Simulation summary

1. SiH₃SiH₂SiH₂(ads) → SiH₃SiH₂(ads) + SiH₂(ads) on TaSi₂(101̄2) with Si termination: RPBE//rev-vdW-DF2 reaction barrier measured from the adsorbed reactant 0.59 eV
2. amorphous phase of In-Ga-Zn-O with 10:1:1 cation stoichiometry, In atom (bonded to 6 O at 2.10 to 2.32 Å) (the lower in coupling of 2 such), non-defective cell, melt-quench realization 2: r2SCAN with semicore states (remark: such values missed their lab check, which had only other elements; a learned potential made the glass) ¹¹⁵In quadrupolar coupling constant C_Q -173 MHz
3. aqueous equilibrium [SiO2F2]²⁻ + HF + H2O ⇌ [SiF3(OH)3]²⁻: ωB97M-V/SMD//B3LYP-D4 with 12 explicit outer waters (remark: not checked against measurements, and ωB97M-V/SMD's mean absolute error on binding constants is 1.8 log units) decimal logarithm of the equilibrium constant K at 25 °C 4.6, standard Gibbs free energy change for the reaction at 25 °C -26.3 kJ mol⁻¹
4. amorphous ZrSi2, melt-quenched: DFT-PBEsol (remark: a learned potential made the glass) typical nearest Zr–Zr distance 3.22 angstrom, typical nearest-neighbor distance d_NN from Zr sites to Si atoms 2.67 angstrom, typical nearest Si–Si distance 2.42 angstrom
5. gas-phase dissociation Ga(iPr)3⁻ → Ga(iPr)2⁻ + iPr: ωB97M-V//ωB97X-D3(BJ) (remark: not checked against measurements) D(0 K) 1.74 eV
6. amorphous HfO₂ with 6.7×10¹⁴ OH/cm², reaction [C2H5S]* + HfCl4 → Cl* + [C2H5S]HfCl3 at a full inhibitor layer of ethanethiol (bound by EtSH + OH* → C2H5S* + H2O; 3.3 per nm²), less one molecule per cell,, slab cell with a surface area of 1.19 nm²: r2SCAN+rVV10 (remark: not checked against measurements; in the adsorbed product the ligand only bridges to the surface; one patch of a glass that a learned potential made) reaction energy before product desorption, relative to the separated reactants -1.51 eV
7. nickel monoaluminide [Pm3̄m], free-standing 1.07 nm thick (111) film, 13 atomic layers, Al-terminated on both sides, ordered O adlayer of 7.1 atoms/nm² on the top surface, T = 300 K, transport along [101̄]: PBEsol on rescaled r2SCAN geometries (remark: not checked against measurements) width-normalised ballistic conductance for a chemical potential shift of -0.2 eV 8.00 G₀/nm, width-normalised ballistic conductance for a chemical potential shift of -0.1 eV 8.59 G₀/nm, width-normalised ballistic conductance for a chemical potential shift of +0.1 eV 7.24 G₀/nm, width-normalised ballistic conductance for a chemical potential shift of +0.2 eV 7.78 G₀/nm
8. fluorinated (111)-oriented slab of bixbyite Y₂O₃ with 3.1 × 10¹⁴ fluorine atoms per cm², reaction Y(CH3)2* + F* + Al(CH3)3(g) → Y(CH3)3* + AlF(CH3)2(g) at a top Y atom (originally bonded to 3 O and 3 F), A = 1.94 nm² per surface cell: rev-vdW-DF2//r2SCAN+rVV10 (remark: not checked against measurements; a state may be metastable) ΔE of ligand uptake 0.95 eV
9. gaseous NiFCl, name: chlorofluoronickel: B2GP-PLYP-D3(BJ)//ωB97X-D3(BJ) (remark: not checked against measurements; a ground state's spin is unsure) adiabatic ionisation energy 11.75 eV
10. hydrogenated amorphous silicon-carbon alloy (a-SiC:H) with 42 at.% H (model composition Si₄₀C₄₄H₆₀), one CO2 molecule, bottleneck aperture in one simulation box, ringed by 9 Si and 9 C atoms, centered 1.19 Å from the closest atom of the empty glass, 1.90 Å C-to-H closest contact: rev-vdW-DF2 on r2SCAN+rVV10 geometries (remark: not checked against measurements; the glass is a bond-switching model; for the intact gas, which may also react with the glass) energy barrier for permeation from the gas phase to the highest saddle point on the most favourable path through the glass 2.28 eV, diffusion barrier (highest point on the lowest-barrier path through the glass, relative to the lowest-energy site) 2.01 eV
11. amorphous InGaZnO₄ quenched at 3 K/ps, O atom (bonded to 2 In and 2 Zn; 3.86 Å from the defect) at interstitial H (charge +1; as a hydroxyl; nearest metals Zn at 2.3 Å, Ga at 2.4 Å, Zn at 2.4 Å, In at 2.6 Å and Zn at 2.7 Å): LAK on r2SCAN geometries (remark: such values missed their lab check; a learned potential made the glass) ¹⁷O NMR quadrupolar coupling parameter C_Q -4.07 MHz
12. La substituting for Hf in a Ti₃AlC(001)/monoclinic HfO₂(001)/Ti₃AlC(001) stack, 2.8 Å from the electrode surface plane at interface 1, coordinated by 6 O, 7.5×10¹³ cm⁻²: LAK (remark: one site in one model; not checked against measurements) ΔE_f at the electrode Fermi energy (reference states: dhcp-La, hcp-Hf) -0.25 eV
13. added Tl atom in a-SiO₂, +3 charge state, Fermi level at the middle of the gap, averaged over supercells using the most stable site in each: DFT-r2SCAN (remark: not checked against measurements; a learned potential made the glass) heat of solution relative to bulk Tl 9.05 eV, incorporation energy relative to an isolated Tl atom 6.96 eV
14. an As dangling bond (backed by one Al, one Ga and one In) near the interface of Al2O3 on As-terminated In0.5Ga0.5As(001), 1.0 Å into the In0.5Ga0.5As from interface 2, the lower As-terminated (001) face of In0.5Ga0.5As against Al2O3, total charge 0, reaction: As-H + H2O → As-OH + H2: RPBE (remark: one path at one site in one model; an end point may not be fully relaxed; the end is hardly a minimum; not checked against measurements) product-state energy referenced to the isolated neutral passivated defect and gaseous H₂O 1.51 eV
15. copper [Fm3̄m], cleavage through a sheet of Ca on Cu sites in the (111) plane, 1 Ca per 4 primitive in-plane unit cells (planar density 4.52 × 10¹⁴ cm⁻²), electrically neutral cell, fracture plane between layers initially 2.06 Å apart: r2SCAN+rVV10 on r2SCAN geometries (remark: not checked against measurements) change in rigid work of separation per Ca atom relative to the pure crystal -0.93 eV, peak cohesive stress in unrelaxed cleavage, approximated by the stress at r2SCAN's peak-stress opening 18.6 GPa, relative change in cohesive strength vs. the pure crystal (estimated at the r2SCAN peak-stress separation) -22.7 %
16. amorphous Al2O3 with 7.2 F per nm², reaction Al(C2H5)2* + F* + Zn(C2H5)2(g) → Al(C2H5)3* + ZnF(C2H5)(g) at a top Al atom (originally bonded to 2 O and 2 F), 1.11 nm² cell: r2SCAN+rVV10 (remark: not checked against measurements; a state may be metastable; one patch of a glass that a learned potential made; the surface is metastable, as it has a lower form) ΔE of ligand uptake 2.25 eV
17. monoclinic zirconium oxide [P2₁/c], Mnᵢ defect: DFT-HSE06 nearest-neighbour Mn–O distance, charge state -1 1.92 angstrom
18. aqueous-phase Si–C bond cleavage by H2O in Si(OH)₃-CH₂SiH₃ (SiC or SiCO cluster model), no further explicit waters, etchant at 1 mol/L, an alternative to the lowest path found, dissociative path: ωB97M-V/C-PCM//B3LYP-D4 (remark: this method missed its lab check) effective activation Gibbs energy at 25 °C (maximum rise above the lowest preceding minimum, reactants included) 225.1 kJ mol⁻¹
19. amorphous WO₃ with 4.1 × 10¹⁴ OH/cm² (model of W native oxide), reaction O-[C3H9Si]* + Hf(NMe2)4 → O-Hf(NMe2)3* + [C3H9Si]NMe2 (Hf(NMe2)4 = tetrakis(dimethylamido)hafnium) at a full inhibitor layer of (dimethylamino)trimethylsilane (bound by SiMe3(NMe2) + H* → SiC3H9* + C2H7N; 2.7 per nm²), slab cell with a surface area of 1.46 nm²: r2SCAN+rVV10 (remark: not checked against measurements; a lower path may exist; a surface atom is drawn up, over an unknown barrier; an unconfirmed saddle; one patch of a glass that a learned potential made) apparent activation energy relative to the separated reactants 1.61 eV, surface reaction barrier starting from the adsorbed state 2.28 eV
20. β-Si₃N₄(0001) with mixed OH/NH termination (6.0 and 6.0 groups per nm², respectively), reaction [C4H12NSi]* + Ru(tmm)(CO)3 → [C4H12NSi]Ru(tmm)(CO)2* + CO (Ru(tmm)(CO)3 = tricarbonyl(trimethylenemethane)ruthenium) at a full inhibitor layer of bis(dimethylamino)dimethylsilane (bound by SiMe2(NMe2)2 + H* → SiC4H12N* + C2H7N; 2.0 per nm²), less one molecule per cell,, slab cell with a surface area of 1.50 nm²: rev-vdW-DF2//r2SCAN+rVV10 (remark: not checked against measurements; an unconfirmed saddle; the slab has a lower form) apparent activation energy relative to the separated reactants 1.71 eV, surface reaction barrier starting from the adsorbed state 2.35 eV
21. gas-phase fragmentation [Te(NH₂)]⁺ → Te⁺ + NH₂: ωB97M-V//ωB97X-D3(BJ) (remark: not checked against measurements; a ground state's spin is unsure) D(0 K) 3.07 eV
22. Si(111):H with one H per top Si, etch step (*Si)SiH(OH)2 + HF(g) + H2O(g) → *SiH + H2O(g) + SiHF(OH)2(g) (HF breaking the last Si-Si back bond, with H2O as the proton's relay), A = 1.15 nm² per surface cell: transition-state theory on ωB97M-V//r2SCAN+rVV10 with a CCSD(T) cluster correction (remark: r2SCAN+rVV10 missed its lab check on barriers; a lower path may exist) log10 of the rate coefficient in s⁻¹ for crossing the activation barrier from the adsorbed state, 25 °C -21.1, log10 of the rate coefficient in s⁻¹ for crossing the activation barrier from the adsorbed state, 250 °C -7.1, log10 of the rate coefficient in s⁻¹ for crossing the activation barrier from the adsorbed state, 600 °C 0.3
23. gaseous SnH(vinyl), name: hydrido(vinyl)tin: PBE0-D3(BJ)//ωB97X-D3(BJ) (remark: not checked against measurements) first vertical ionization energy 8.35 eV, adiabatic IP (cation undergoes rearrangement) 6.47 eV, E(neutral) − E(anion) with both at the neutral equilibrium geometry 1.04 eV, EA (adiabatic) 1.15 eV, anion VDE 1.13 eV
24. amorphous phase of In-Ga-Zn-O with 2:1:2 cation stoichiometry, In atom (bonded to 5 O; 3.39 Å from the defect) at an O vacancy (charge +2; the missing O was bonded to 2 In, 1 Ga and 1 Zn; nearest metals Ga at 2.1 Å, Zn at 2.4 Å, In at 2.4 Å, In at 2.6 Å and Ga at 3.2 Å): LAK on r2SCAN geometries (remark: such values missed their lab check, which had only other elements; a learned potential made the glass) ¹¹⁵In quadrupolar coupling constant C_Q 168 MHz